First-principles data

| Crystal | Space group | Case | Theory | Remark | Result |
|---|---|---|---|---|---|
| YRh₃Ga₂ | P6/mmm | - | r2SCAN | - | volume 16.8 Å³ per atom |
| KNaS | P6₃/mmc | - | LMBJ | - | mean electron mass 0.43 electron masses |
| LaPt₂Al | R3̄m | - | vdW-DF2 | - | theoretical band gap 0.00 eV |
| Au₂Cd₃ | R3̄m | - | MS0 | - | energy of formation -0.07 eV per atom |
| FrTl₂NbSe₄ | I4̄2m | - | PBEsol | - | elastic constant C33 29.20 GPa; elastic constant C44 2.42 GPa; highest zone-centre vibration of the computed cell 314.3 cm⁻¹; Poisson's ratio (Hill average) 0.354 |
| WPt₂Ni | Pmmm | - | EAM (force field) | - | lowest optical phonon at the zone centre (negative if imaginary) 69.90 cm⁻¹ |
| GaRhF₆ | R3̄ | lattice fixed to that of InRhF₆ | HSE06 | - | theoretical smallest direct gap 3.377 eV |
| CsPbBiI₆ | P312 | - | LDA | doubtful: it relaxed to a cell whose proportions differ from the given one's by over 8%; without LO-TO splitting | top optical phonon 127 cm⁻¹ |
| tetragonal BaO2 | I4/mmm | -4.5% biaxial strain in the (110) plane, other dimensions held | evGW0@r2SCAN | - | theoretical band gap 4.06 eV |
| Ba₂GeO₄ | Ama2 | - | PBEsol | - | theoretical smallest direct gap 3.604 eV |
| TiNbRu₆ | P4/mmm | - | PBEsol | - | lowest optical phonon at the zone centre (negative if imaginary) 116.3 cm⁻¹; resistivity from phonons at 300 K (in the basal plane) 20.87 μΩ cm; resistivity from phonons at 300 K (along c) 24.65 μΩ cm; electron-phonon coupling constant λ 1.150; electrons' mean free path at 300 K 2.962 nm |
| PtPdCo₃Ni | R3m | - | r2SCAN | - | density 12.02 g/cm³; mean distance to the nearest neighbour 2.484 Å; lattice constant a 4.726 Å; lattice constant c 11.50 Å; mean distance from Ni to its 6 nearest neighbours 2.353 Å; mean distance from Co to its 6 nearest neighbours 2.360 Å |